Calculated properties

HSE06-D3(BJ)//r²SCAN+rVV10 run on bare Si(001)-2×1 surface, reaction SiH2Br2(g) → SiH2Br* + Br* (dissociative adsorption; the two halves go to the two atoms of one dimer) at whichever two nearby dimer atoms give the lowest path (bare Si and bare Si), surface cell area 2.36 nm² (remark: not checked against measurements) finished: pre-reaction adsorption energy, negative when bound = -0.76 eV, reaction energy relative to the separated reactants = -2.79 eV
r²SCAN+rVV10 run on Si3N4(0001) (β phase) covered by NH2 at 6.0 per nm² and NH at 6.0 per nm², etch step ClF3(g) → ClF2 (near the surface, with no covalent bond to it) + F (held as an anion, near the surface but with no covalent bond to it), with none of the surface's bonds parted (the first reaction of ClF3 near the Si-N back bond (to *NH) of (*N)2(*NH)SiF), surface unit cell of 1.50 nm² (remark: not checked against measurements) finished: binding energy of the reactant on the surface before reaction (negative if bound) = -0.55 eV, reaction energy from the separated reactants to the product = -0.69 eV
HSE06-D3(BJ)//r²SCAN+rVV10 with a ωB97M-V cluster correction run on a-SiO2 surface with an areal OH density of 4.1 × 10¹⁴ cm⁻², reaction O-H* + SiH2I2 → O-SiHI2* + H2 (first ligand exchange), 1.45 nm² surface cell (remark: not checked against measurements; one patch of a glass that a learned potential made) finished: reactant Ead (negative for exothermic adsorption) = -0.94 eV, overall reaction energy ΔE (isolated reactants → isolated products) = -1.30 eV, energy of the adsorbed products relative to the separated reactants, prior to desorption = -1.39 eV, desorption energy of the gas-phase product = 0.09 eV
rev-vdW-DF2//r²SCAN+rVV10 run on (OH + H)/Si0.5Ge0.5(100) (one Si–OH and one Ge–H per dimer, alternate sides of the row), etch step (*Ge)(*GeH)(*Si)Si(OH) + HF(g) → (*Ge)(*GeH)(*Si)SiF + H2O(g) (HF replacing OH), Si site with initial bond lengths Si–O 1.66 Å, Si–Si 2.36 Å, Si–Ge 2.40 and 2.47 Å, cleavage of the 1.66 Å bond, 1.22 nm² surface cell (remark: not checked against measurements; one random arrangement of the alloy) finished: initial-state adsorption energy Ead (negative for binding) = -0.67 eV, overall reaction energy (isolated reactants to isolated products) = -0.38 eV, ΔE (separated reactants → adsorbed products) = -0.67 eV, desorption energy of the gas-phase product = 0.29 eV